Simulation summary

According to r2SCAN, Ir₂Sc₃ (P3̄m1) (element: Sc) has a mean screening shift of the Sc 2p3/2 core level of 0.45 eV.